Relaxed structures from a DFT study of interstitial H near the interface of Hf0.5Zr0.5O2/SiO2 on Si(001)

They can include metastable forms and reference structures, such as a clean host or a free molecule. Learned potentials proposed many of the starting structures, and made any amorphous part.

A periodic cell (H5Hf17O130Si122Zr16, net moment 1 μB), relaxed in HSE06:
290
Lattice="10.8885 0 0 0 10.8885 0 1.0861 -0.355 38.0228" pbc="T T T"
O 2.864 2.724 0.17
O 8.328 8.114 0.229
Si 4.038 3.851 0.301
Si 9.471 9.268 0.277
Si 1.604 1.727 0.43
Si 2.015 7.055 0.384
Si 4.114 9.392 0.436
Si 7.212 6.973 0.512
Si 7.517 1.8 0.586
Si 9.186 3.575 0.629
Si 2.837 0.054 1.63
Si 0.253 8.149 1.553
Si 8.492 0.019 1.723
Si 5.681 2.784 1.667
Si 3.035 5.464 1.726
Si 8.317 5.386 1.812
Si 5.643 8.196 1.755
Si 0.111 2.761 1.863
Si 4.28 1.381 2.987
Si 9.796 6.797 3.005
Si 1.538 9.533 3.007
Si 1.569 4.16 3.076
Si 4.351 6.803 3.135
Si 7.043 9.574 3.054
Si 9.792 1.294 3.2
Si 6.933 4.106 3.168
Si 5.639 0.03 4.388
Si 2.937 2.743 4.381
Si 8.359 2.708 4.441
Si 0.224 5.492 4.444
Si 2.922 8.191 4.389
Si 8.414 8.169 4.373
Si 5.653 5.47 4.542
Si 0.266 10.838 4.499
Si 1.615 1.376 5.79
Si 6.99 1.367 5.782
Si 4.259 4.084 5.806
Si 9.742 4.094 5.774
Si 1.578 6.849 5.783
Si 7.068 6.84 5.806
Si 4.294 9.546 5.764
Si 9.744 9.5 5.799
Si 8.371 0.002 7.111
Si 0.223 2.733 7.129
Si 5.647 2.733 7.138
Si 2.918 5.477 7.133
Si 5.671 8.196 7.135
Si 2.962 0.022 7.158
Si 8.403 5.453 7.162
Si 0.216 8.162 7.163
Si 4.324 1.384 8.522
Si 9.726 1.366 8.472
Si 1.569 4.12 8.487
Si 7.011 4.086 8.495
Si 4.303 6.814 8.488
Si 9.755 6.811 8.535
Si 1.581 9.533 8.496
Si 7.036 9.554 8.499
Si 11.067 -0.014 9.821
Si 8.36 2.712 9.849
Si 2.963 2.792 9.829
Si 5.703 0.029 9.864
Si 11.109 5.447 9.881
Si 5.657 5.451 9.852
Si 2.961 8.185 9.853
Si 8.377 8.185 9.868
Si 1.572 1.387 11.064
Si 9.698 4.089 11.193
Si 1.597 6.824 11.213
Si 6.996 6.826 11.207
Si 4.364 9.54 11.194
Si 7.035 1.365 11.28
Si 4.325 4.113 11.263
Si 9.717 9.544 11.255
Si 2.977 0.094 12.391
Si 11.08 2.662 12.431
Si 5.683 2.737 12.645
Si 2.98 5.522 12.602
Si 8.347 5.475 12.555
Si 5.691 8.184 12.624
Si 11.119 8.181 12.565
Si 8.34 -0.034 12.683
Si 1.553 4.045 13.713
Si 1.678 9.614 13.732
Si 4.288 1.319 13.919
Si 9.793 1.33 13.914
Si 9.737 6.826 13.913
Si 7.013 4.144 14.003
Si 4.266 6.927 14.048
Si 7.016 9.483 14.139
Si 10.946 5.195 15.045
Si 0.563 0.187 15.148
Si 2.638 2.514 15.074
Si 8.73 2.993 15.144
Si 3.295 8.791 15.205
Si 5.111 10.407 15.216
Si 5.86 5.775 15.319
Si 8.25 7.853 15.45
O 1.569 1.392 15.586
O 9.849 4.097 15.636
O 7.072 6.773 15.759
H 0.841 5.824 16.13
O 3.074 3.276 16.441
O 8.15 2.246 16.478
O 11.211 10.256 16.55
H 5.386 -0.054 16.617
O 5.134 5.41 16.733
O 2.521 8.692 16.677
O 8.926 8.116 16.931
Si 1.304 9.38 17.521
O 10.044 5.929 17.94
Si 7.876 2.77 17.974
Si 2.581 3.387 17.977
O 6.485 3.585 17.956
O 1.076 4.027 18.047
Si 5.312 4.682 18.155
Si 9.813 7.517 18.162
O 11.255 8.244 18.18
O 9.237 3.505 18.473
O 3.832 4.203 18.644
Si 10.512 4.53 18.617
O 2.562 1.939 18.662
O 1.954 10.285 18.692
O 7.505 1.518 18.913
O 5.917 5.614 19.33
Si 1.961 0.758 19.57
O 9.067 7.726 19.605
O 11.296 1.152 19.904
O 6.519 10.266 20.148
O 10.727 4.771 20.189
Si 7.407 0.706 20.274
O 8.909 0.404 20.749
O 2.792 0.621 20.936
Si 6.384 5.32 20.851
O 7.836 4.668 21.137
Si 10.318 1.06 21.161
Si 9.299 8 21.193
H 6.356 2.519 21.355
O 6.739 1.635 21.508
O 5.348 4.184 21.491
O 10.483 8.982 21.47
O 6.331 6.764 21.568
Hf 6.05 9.024 21.585
O 3.383 5.84 21.74
Zr 9.783 4.538 21.848
O 10.08 2.485 21.95
O 7.975 8.536 22.006
O 9.459 6.632 22.118
O 4.181 8.363 22.107
O 2.929 3.187 22.229
O 1.603 7.707 22.234
Si 3.95 4.419 22.279
O 10.933 0.287 22.433
Si 3.078 7.243 22.477
O 5.036 10.605 22.684
Hf 3.205 1.04 22.824
O 11.332 4.821 23.191
Zr 0.664 9.232 23.157
Zr 7.628 6.693 23.332
O 2.485 10.022 23.41
Hf 6.55 0.85 23.667
O 4.918 2.066 23.732
O 1.587 1.848 23.752
O 3.861 4.663 23.924
O 6.489 5.09 23.878
Hf 10.442 1.577 24.027
O 8.363 1.991 23.968
O 8.878 4.887 23.962
O 5.916 7.701 24.081
Hf 1.879 3.835 24.227
O 3.358 7.24 24.157
Zr 4.363 9.279 24.231
O 11.466 7.84 24.731
O 10.617 -0.223 24.834
Zr 10.442 6.029 24.801
O 8.735 7.457 24.843
Zr 7.506 3.646 25.044
Hf 5.07 6.009 25.046
O 6.19 10.179 24.956
O 3.7 0.372 25.172
O 11.004 3.111 25.321
O 1.398 5.494 25.525
O 6.604 1.669 25.627
Zr 4.551 2.252 25.832
O 2.707 3.032 25.971
O 5.613 4.065 25.972
Hf 2.144 7.333 26.088
O 3.68 8.805 26.13
O 6.698 6.316 26.396
O 3.78 6.072 26.584
O 8.604 9.77 26.6
O 9.797 6.02 26.678
Hf 8.307 7.599 26.848
Zr 6.805 -0.237 26.854
O 7.992 3.763 26.948
Hf 10.516 10.459 26.864
O 1.445 0.807 26.953
O 1.253 9.142 26.961
Zr 3.005 10.507 27.009
O 9.928 1.495 27.118
Hf 0.922 2.747 27.225
O 4.725 0.885 27.437
O 6.515 8.808 27.649
Zr 6.497 4.932 27.936
O 1.901 6.893 28.132
O 9.954 7.938 28.126
O 7.283 1.136 28.271
O 10.383 3.939 28.279
O 2.243 3.78 28.408
Hf 8.868 2.526 28.46
O 4.916 3.635 28.463
Zr 3.351 5.489 28.563
O 8.02 6.179 28.608
Hf 9.95 5.882 28.835
O 5.209 6.391 28.933
O 2.754 9.727 28.981
O 10.6 10.351 28.956
Zr 11.699 8.533 29.072
Zr 5.607 1.889 29.279
O 0.909 1.884 29.456
O 7.288 3.48 29.477
Hf 5.777 8.323 29.479
O 5.41 10.463 29.726
O 3.739 1.51 29.978
O 11.066 6.947 30.21
O 9.247 1.895 30.349
Hf 2.356 2.968 30.295
O 2.923 5.091 30.458
O 7.381 8.208 30.478
Hf 3.621 10.369 30.611
Zr 10.879 0.504 30.674
O 9.543 4.675 30.838
O 4.419 8.476 30.986
O 11.767 9.373 30.986
O 5.837 2.531 31.336
Zr 7.914 3.263 31.488
O 1.97 0.862 31.695
O 1.055 3.704 31.735
Si 7.718 8.428 32.038
Si 10.579 4.512 32.054
O 3.493 3.378 32.171
O 7.087 4.96 32.184
Hf 11.163 7.873 32.239
O 9.177 7.874 32.302
O 9.879 0.142 32.387
O 2.404 7.221 32.351
O 7.472 9.978 32.399
Si 4.828 2.611 32.613
Zr 2.513 5.193 32.558
O 7.801 1.731 32.721
O 11.232 5.824 32.714
O 3.229 9.851 32.785
O 6.519 7.62 32.872
Si 8.404 0.273 33.021
O 4.272 1.126 32.989
Hf 4.069 7.964 33.047
Si 2.761 0.486 33.084
O 4.752 5.973 33.059
O 9.788 3.603 33.174
Si 6.397 5.969 33.204
O 5.431 3.325 33.949
O 11.197 8.724 34.031
O 1.94 0.789 34.405
O 2.447 5.24 34.514
O 8.248 0.086 34.641
O 7.206 5.858 34.614
Si 10 3.446 34.83
O 3.427 7.65 34.91
O 11.522 2.887 35.181
O 3.492 2.544 35.436
O 8.808 2.513 35.351
O 9.645 4.914 35.391
O 9.278 7.468 35.353
Si 1.966 1.954 35.542
Si 5.115 2.807 35.476
Si 2.461 6.491 35.538
Si 10.767 8.151 35.465
O 6.209 1.592 35.623
Si 8.502 6.068 35.58
Si 7.818 1.261 35.66
O 11.844 7.008 35.839
O 5.439 3.81 36.721
O 10.811 9.233 36.706
O 1.883 1.262 37.004
O 2.892 5.919 36.997
O 7.881 6.006 37.078
O 8.163 0.807 37.16
H 5.847 9.609 37.248
H 10.748 3.639 37.319
O 4.114 7.908 37.99

A periodic cell (H5Hf17O130Si122Zr16, charge -1), relaxed in HSE06:
290
Lattice="10.8885 0 0 0 10.8885 0 1.0861 -0.355 38.0228" pbc="T T T"
O 2.857 2.724 0.197
Si 4.033 3.85 0.299
O 8.319 8.116 0.251
Si 9.466 9.264 0.275
Si 1.597 1.724 0.439
Si 2.01 7.049 0.378
Si 4.108 9.391 0.434
Si 7.206 6.968 0.514
Si 7.512 1.796 0.581
Si 9.181 3.573 0.628
Si 0.249 8.146 1.549
Si 2.834 0.053 1.633
Si 8.49 0.019 1.722
Si 5.678 2.783 1.664
Si 3.032 5.464 1.725
Si 8.313 5.383 1.815
Si 5.637 8.195 1.754
Si 0.104 2.761 1.868
Si 4.277 1.382 2.986
Si 9.791 6.797 3.003
Si 1.532 9.53 3.005
Si 1.564 4.162 3.074
Si 4.344 6.804 3.134
Si 7.038 9.576 3.051
Si 9.785 1.294 3.202
Si 6.928 4.105 3.168
Si 5.635 0.031 4.386
Si 2.932 2.745 4.377
Si 8.352 2.709 4.441
Si 0.219 5.493 4.442
Si 2.916 8.193 4.387
Si 8.409 8.17 4.369
Si 5.647 5.471 4.538
Si 0.261 10.838 4.495
Si 1.609 1.378 5.785
Si 6.983 1.368 5.781
Si 4.252 4.087 5.801
Si 9.736 4.097 5.771
Si 7.062 6.843 5.802
Si 1.571 6.852 5.781
Si 4.288 9.548 5.76
Si 9.738 9.503 5.794
Si 8.367 0.005 7.107
Si 0.217 2.735 7.125
Si 5.638 2.736 7.132
Si 2.914 5.482 7.13
Si 5.665 8.198 7.131
Si 2.955 0.025 7.153
Si 8.396 5.456 7.157
Si 0.209 8.166 7.158
Si 4.316 1.387 8.516
Si 9.718 1.372 8.468
Si 1.563 4.125 8.48
Si 6.999 4.092 8.487
Si 4.297 6.82 8.485
Si 9.747 6.816 8.528
Si 1.573 9.538 8.49
Si 7.032 9.556 8.493
Si 11.058 -0.011 9.815
Si 8.346 2.719 9.84
Si 2.958 2.798 9.82
Si 2.955 8.194 9.847
Si 5.699 0.032 9.855
Si 5.652 5.457 9.85
Si 11.103 5.454 9.871
Si 8.37 8.187 9.864
Si 1.563 1.396 11.051
Si 9.681 4.104 11.177
Si 1.588 6.834 11.203
Si 6.991 6.829 11.209
Si 4.363 9.545 11.187
Si 7.026 1.37 11.273
Si 4.318 4.117 11.257
Si 9.706 9.549 11.25
Si 2.98 0.11 12.373
Si 11.054 2.671 12.401
Si 5.678 2.743 12.64
Si 2.97 5.531 12.586
Si 8.345 5.484 12.562
Si 5.686 8.188 12.625
Si 11.11 8.187 12.557
Si 8.328 -0.029 12.678
Si 1.52 4.06 13.67
Si 1.68 9.627 13.699
Si 4.277 1.333 13.916
Si 9.78 1.344 13.896
Si 9.732 6.843 13.924
Si 7.017 4.138 14.002
Si 4.262 6.92 14.041
Si 7.006 9.492 14.144
Si 2.61 2.547 15.034
Si 10.936 5.199 15.044
Si 0.561 0.202 15.107
Si 8.723 2.983 15.166
Si 3.282 8.788 15.176
Si 5.093 10.414 15.21
Si 5.862 5.765 15.312
Si 8.244 7.868 15.472
O 1.562 1.408 15.558
O 9.839 4.101 15.623
O 7.062 6.783 15.729
H 0.831 5.815 16.134
O 3.01 3.41 16.345
O 8.168 2.219 16.489
O 11.179 10.237 16.476
H 5.363 -0.053 16.613
O 2.483 8.666 16.626
O 5.17 5.378 16.725
O 8.888 8.115 16.964
Si 1.269 9.375 17.465
Si 2.568 3.44 17.906
O 6.468 3.499 17.935
Si 7.884 2.714 18.009
O 10.016 5.952 17.997
O 1.065 4.063 18.054
Si 5.336 4.632 18.146
Si 9.787 7.539 18.209
O 11.233 8.257 18.158
O 2.603 1.93 18.433
O 9.234 3.512 18.45
O 3.827 4.211 18.599
O 1.924 10.307 18.594
Si 10.494 4.537 18.652
O 7.576 1.464 18.944
O 5.959 5.561 19.305
Si 2.033 0.804 19.422
O 9.085 7.817 19.658
O 11.437 1.315 19.86
O 6.708 10.096 19.979
O 10.71 4.748 20.221
Si 7.575 0.554 20.276
O 9.165 0.263 20.54
O 2.966 0.626 20.705
Si 6.39 5.225 20.842
Si 10.441 1.06 21.093
O 7.838 4.569 21.09
Si 9.231 8.041 21.271
Hf 5.995 8.846 21.332
O 5.273 4.208 21.46
O 6.39 6.701 21.513
O 7.069 1.273 21.61
O 3.239 5.805 21.692
O 4.136 8.253 21.717
O 10.373 9.017 21.699
O 10.057 2.424 21.946
Zr 9.722 4.498 21.867
O 2.829 3.201 22.1
O 9.361 6.622 22.093
O 7.879 8.594 22.053
Si 3.867 4.412 22.2
O 1.583 7.754 22.189
O 11.238 0.352 22.325
Si 3.062 7.256 22.372
Hf 3.009 1.104 22.625
O 5.49 10.25 22.624
O 11.296 4.814 23.2
Zr 0.759 9.263 23.187
O 2.668 10.047 23.305
Zr 7.587 6.733 23.369
Hf 6.591 1.002 23.523
H 6.51 2.897 23.47
O 4.64 1.722 23.633
O 1.637 1.902 23.803
O 3.841 4.612 23.859
O 8.863 4.882 23.942
O 6.472 5.153 23.86
Hf 10.492 1.569 24.01
O 3.397 7.277 24.042
O 5.895 7.697 24.095
O 8.508 1.843 24.153
Hf 1.871 3.88 24.258
Zr 4.479 9.336 24.265
O 11.501 7.851 24.73
Zr 10.426 6.044 24.788
O 10.741 10.645 24.791
O 8.751 7.466 24.852
Zr 7.466 3.615 24.954
Hf 5.033 5.985 25.016
O 6.253 10.222 24.952
O 3.736 0.214 25.345
O 11.013 3.085 25.336
O 1.38 5.502 25.516
O 6.533 1.691 25.616
Zr 4.515 2.166 25.759
O 5.566 4.053 25.928
O 2.704 3.044 25.985
Hf 2.161 7.33 26.1
O 3.721 8.722 26.161
O 6.674 6.331 26.385
O 3.745 6.02 26.562
O 8.678 9.755 26.565
O 9.786 5.999 26.665
Zr 6.906 -0.209 26.78
Hf 10.577 10.456 26.847
Hf 8.305 7.591 26.854
O 1.494 0.78 26.997
O 7.93 3.71 26.969
O 1.285 9.118 26.989
O 9.957 1.467 27.137
Zr 3.05 10.441 27.089
Hf 0.941 2.72 27.229
O 4.689 0.976 27.487
O 6.572 8.85 27.647
Zr 6.5 4.91 27.879
O 1.893 6.867 28.134
O 9.957 7.902 28.136
O 7.276 1.13 28.27
O 10.38 3.921 28.277
Hf 8.848 2.521 28.428
O 2.232 3.767 28.43
O 4.903 3.706 28.513
Zr 3.375 5.473 28.566
O 8.014 6.159 28.594
Hf 9.944 5.856 28.823
O 5.186 6.442 28.914
O 10.612 10.323 28.94
Zr 11.693 8.5 29.088
O 2.755 9.654 29.069
Zr 5.589 1.903 29.241
O 0.908 1.862 29.481
O 7.273 3.458 29.488
Hf 5.791 8.339 29.457
O 5.402 10.457 29.715
O 3.739 1.503 30.015
O 11.054 6.911 30.227
O 9.232 1.871 30.343
Hf 2.353 2.955 30.3
O 2.918 5.087 30.473
O 7.384 8.192 30.481
Hf 3.648 10.364 30.647
Zr 10.856 0.486 30.661
O 9.531 4.647 30.854
O 4.476 8.485 31.033
O 11.706 9.347 31.003
O 5.827 2.512 31.345
Zr 7.898 3.234 31.465
O 1.953 0.829 31.716
O 1.05 3.689 31.744
Si 7.706 8.411 32.041
Si 10.571 4.489 32.062
O 3.481 3.364 32.191
O 7.09 4.936 32.201
Hf 11.142 7.846 32.236
O 9.16 7.853 32.33
O 9.87 0.133 32.399
O 2.4 7.21 32.353
O 7.462 9.96 32.412
Zr 2.502 5.18 32.547
Si 4.818 2.591 32.612
O 7.789 1.719 32.739
O 11.222 5.8 32.73
O 3.222 9.83 32.818
O 6.518 7.6 32.887
Si 8.396 0.261 33.022
O 4.256 1.11 33.007
Hf 4.073 7.944 33.041
Si 2.744 0.463 33.098
O 4.751 5.952 33.075
O 9.797 3.579 33.196
Si 6.395 5.948 33.207
O 5.421 3.303 33.956
O 11.197 8.702 34.04
O 1.932 0.772 34.428
O 2.437 5.226 34.52
O 8.24 0.071 34.649
O 7.201 5.84 34.627
Si 9.998 3.431 34.839
O 3.43 7.639 34.925
O 11.517 2.874 35.213
O 8.809 2.5 35.378
O 9.641 4.896 35.415
O 9.278 7.451 35.377
O 3.487 2.528 35.465
Si 5.109 2.793 35.476
Si 2.462 6.479 35.533
Si 10.77 8.133 35.467
O 6.205 1.582 35.645
Si 1.961 1.94 35.553
Si 8.498 6.051 35.584
Si 7.814 1.248 35.66
O 11.848 7 35.868
O 5.432 3.801 36.725
O 10.804 9.224 36.71
O 1.877 1.25 37.022
O 2.895 5.905 37.001
O 7.875 5.997 37.088
O 8.155 0.79 37.167
H 5.841 9.608 37.249
H 10.755 3.648 37.328
O 4.106 7.908 37.999

A periodic cell (H5Hf17O130Si122Zr16, charge -1), relaxed in HSE06:
290
Lattice="10.8885 0 0 0 10.8885 0 1.0861 -0.355 38.0228" pbc="T T T"
O 2.862 2.736 0.193
O 8.323 8.126 0.246
Si 4.041 3.858 0.295
Si 9.472 9.272 0.275
Si 1.604 1.733 0.436
Si 2.017 7.061 0.377
Si 4.114 9.405 0.439
Si 7.209 6.978 0.507
Si 7.516 1.804 0.584
Si 9.184 3.581 0.63
Si 0.252 8.152 1.549
Si 2.837 0.064 1.636
Si 8.493 0.026 1.723
Si 5.68 2.79 1.665
Si 3.036 5.472 1.723
Si 8.313 5.393 1.812
Si 5.64 8.201 1.753
Si 0.107 2.768 1.866
Si 4.278 1.392 2.989
Si 9.791 6.805 3.004
Si 1.533 9.539 3.006
Si 1.566 4.17 3.073
Si 4.345 6.813 3.134
Si 7.04 9.583 3.052
Si 9.786 1.303 3.202
Si 6.928 4.114 3.167
Si 5.634 0.038 4.387
Si 8.351 2.717 4.441
Si 2.931 2.753 4.38
Si 0.218 5.5 4.442
Si 2.915 8.2 4.388
Si 8.408 8.177 4.371
Si 5.646 5.478 4.54
Si 0.26 10.845 4.498
Si 1.607 1.386 5.788
Si 6.982 1.377 5.782
Si 4.25 4.095 5.805
Si 9.734 4.104 5.773
Si 7.059 6.85 5.805
Si 1.569 6.859 5.782
Si 9.735 9.51 5.797
Si 4.286 9.556 5.763
Si 8.362 0.012 7.11
Si 0.212 2.741 7.128
Si 5.635 2.742 7.136
Si 2.909 5.488 7.133
Si 5.661 8.204 7.134
Si 2.951 0.032 7.156
Si 8.393 5.462 7.16
Si 0.205 8.172 7.162
Si 4.311 1.393 8.521
Si 9.713 1.378 8.472
Si 1.558 4.131 8.483
Si 6.994 4.098 8.492
Si 4.291 6.827 8.489
Si 9.741 6.823 8.533
Si 1.568 9.545 8.495
Si 7.025 9.563 8.496
Si 11.052 -0.005 9.821
Si 8.34 2.723 9.845
Si 2.95 2.803 9.826
Si 5.69 0.036 9.862
Si 5.644 5.463 9.854
Si 11.096 5.459 9.876
Si 2.948 8.199 9.854
Si 8.362 8.195 9.868
Si 1.557 1.4 11.059
Si 9.675 4.107 11.181
Si 1.579 6.838 11.21
Si 6.98 6.84 11.212
Si 4.352 9.55 11.198
Si 7.018 1.373 11.278
Si 4.307 4.125 11.262
Si 9.699 9.555 11.256
Si 2.966 0.111 12.388
Si 11.049 2.675 12.41
Si 5.665 2.747 12.64
Si 2.96 5.537 12.598
Si 8.335 5.492 12.556
Si 5.673 8.192 12.636
Si 11.1 8.191 12.565
Si 8.318 -0.027 12.685
Si 1.513 4.064 13.685
Si 1.664 9.628 13.719
Si 4.267 1.338 13.924
Si 9.771 1.348 13.901
Si 9.719 6.844 13.925
Si 7.001 4.151 13.989
Si 4.245 6.931 14.059
Si 6.996 9.494 14.153
Si 2.599 2.545 15.049
Si 0.541 0.202 15.127
Si 8.703 2.997 15.148
Si 10.921 5.204 15.051
Si 3.268 8.804 15.205
Si 5.087 10.423 15.222
Si 5.844 5.763 15.318
Si 8.229 7.86 15.477
O 1.55 1.406 15.564
O 9.819 4.107 15.621
O 7.043 6.78 15.738
H 0.807 5.82 16.148
O 2.991 3.39 16.373
O 8.118 2.236 16.456
O 11.165 10.252 16.507
H 5.362 -0.04 16.622
O 5.152 5.356 16.725
O 2.48 8.707 16.664
O 8.882 8.094 16.965
Si 1.249 9.389 17.505
Si 2.539 3.425 17.931
Si 7.853 2.696 17.99
O 6.44 3.488 17.967
O 10.004 5.931 18.026
O 1.038 4.053 18.07
Si 5.307 4.622 18.155
Si 9.774 7.52 18.216
O 11.217 8.245 18.164
O 9.206 3.483 18.436
O 2.556 1.922 18.476
O 3.8 4.2 18.613
Si 10.463 4.505 18.672
O 1.867 10.31 18.665
O 7.558 1.403 18.868
O 5.916 5.567 19.308
Si 1.991 0.813 19.491
O 9.053 7.792 19.656
O 11.401 1.328 19.944
O 6.684 10.056 19.944
Si 7.533 0.532 20.225
O 10.662 4.672 20.249
O 9.116 0.244 20.526
O 2.947 0.653 20.762
Si 6.371 5.223 20.836
Si 10.367 1.033 21.139
O 7.817 4.561 21.053
Si 9.225 8.008 21.266
Hf 6.002 8.835 21.325
O 6.985 1.283 21.517
O 5.282 4.192 21.48
O 6.384 6.696 21.516
O 3.275 5.799 21.675
O 4.146 8.253 21.724
O 10.397 8.952 21.666
Zr 9.658 4.446 21.89
O 9.972 2.378 22.029
O 2.839 3.209 22.145
O 9.329 6.588 22.097
O 7.881 8.582 22.057
Si 3.885 4.415 22.228
O 1.589 7.708 22.176
O 11.134 0.278 22.354
Si 3.074 7.241 22.358
O 5.503 10.257 22.625
Hf 3.13 1.102 22.681
O 11.253 4.798 23.197
Zr 0.779 9.236 23.165
O 2.69 10.018 23.237
H 7.248 2.848 23.364
Zr 7.58 6.745 23.377
Hf 6.71 0.962 23.476
O 4.774 1.87 23.625
O 1.659 1.837 23.747
O 6.391 5.178 23.838
O 3.814 4.646 23.88
Hf 10.498 1.41 24.042
O 8.806 4.897 23.986
O 3.4 7.278 24.032
O 8.604 0.899 24.115
O 5.9 7.73 24.11
Hf 1.839 3.829 24.204
Zr 4.458 9.331 24.231
O 11.512 7.821 24.719
Zr 10.434 6.033 24.77
O 8.766 7.47 24.84
O 11.012 10.558 24.858
Hf 4.992 6.038 25.02
O 6.148 10.287 25.004
Zr 7.327 3.78 25.051
O 3.657 0.281 25.241
O 11.005 3.021 25.296
O 6.618 1.834 25.514
O 1.378 5.475 25.504
Zr 4.524 2.171 25.701
O 2.706 3.03 25.941
O 5.504 4.112 25.97
Hf 2.139 7.324 26.102
O 3.713 8.746 26.12
O 6.722 6.309 26.37
O 8.773 9.712 26.509
O 3.738 6.071 26.576
Zr 7.06 -0.163 26.68
O 9.81 6.017 26.665
Hf 8.354 7.597 26.844
Hf 10.641 10.439 26.865
O 7.944 3.768 26.997
O 1.329 9.107 27.015
Zr 3.098 10.472 27.048
O 1.532 0.795 27.066
O 9.957 1.45 27.116
Hf 0.96 2.73 27.197
O 4.714 1.002 27.42
O 6.643 8.931 27.621
Zr 6.522 4.97 27.962
O 1.862 6.834 28.132
O 9.997 7.914 28.143
O 7.286 1.161 28.217
O 10.407 3.927 28.252
Hf 8.875 2.534 28.419
O 2.262 3.77 28.405
O 4.926 3.754 28.566
Zr 3.389 5.481 28.567
O 8.057 6.187 28.622
Hf 9.995 5.872 28.818
O 5.21 6.5 28.895
O 2.817 9.655 29.038
O 10.651 10.324 28.959
Zr 0.852 8.505 29.098
Zr 5.607 1.905 29.222
Hf 5.821 8.418 29.421
O 0.905 1.893 29.5
O 7.302 3.468 29.488
O 5.425 10.516 29.716
O 3.745 1.518 29.977
O 11.082 6.926 30.238
O 9.236 1.867 30.33
Hf 2.369 2.973 30.286
O 2.912 5.113 30.46
O 7.401 8.244 30.458
Hf 3.655 10.387 30.636
Zr 10.882 0.498 30.666
O 9.571 4.646 30.847
O 4.514 8.526 31.019
O 11.772 9.361 31.009
O 5.858 2.501 31.333
Zr 7.93 3.235 31.462
O 1.984 0.845 31.709
O 1.085 3.7 31.76
Si 7.729 8.432 32.022
Si 10.603 4.501 32.065
O 3.524 3.387 32.158
O 7.112 4.94 32.184
Hf 11.171 7.86 32.235
O 2.432 7.222 32.342
O 9.186 7.875 32.301
O 9.894 0.141 32.399
O 7.482 9.975 32.415
Zr 2.535 5.192 32.548
Si 4.848 2.602 32.599
O 7.819 1.731 32.747
O 11.248 5.816 32.732
O 3.245 9.844 32.815
O 6.546 7.607 32.86
Si 8.42 0.27 33.026
O 4.276 1.129 33.003
Hf 4.104 7.961 33.023
Si 2.768 0.476 33.095
O 4.777 5.965 33.057
O 9.819 3.593 33.195
Si 6.421 5.958 33.188
O 5.441 3.317 33.946
O 11.212 8.72 34.036
O 1.949 0.785 34.421
O 2.466 5.241 34.517
O 7.226 5.853 34.61
O 8.265 0.08 34.653
Si 10.017 3.443 34.838
O 3.462 7.652 34.911
O 11.537 2.888 35.211
O 8.83 2.511 35.377
O 9.658 4.907 35.414
O 9.3 7.461 35.37
Si 1.979 1.952 35.548
O 3.505 2.538 35.457
Si 5.127 2.805 35.467
Si 2.491 6.498 35.526
Si 10.789 8.147 35.464
O 6.223 1.594 35.633
Si 8.515 6.063 35.576
Si 7.832 1.26 35.658
O 11.876 7.02 35.857
O 5.445 3.807 36.722
O 10.817 9.233 36.711
O 1.891 1.259 37.016
O 2.916 5.921 36.995
O 7.884 6.011 37.077
O 8.163 0.803 37.167
H 10.757 3.653 37.329
H 5.848 9.623 37.254
O 4.108 7.925 38.002
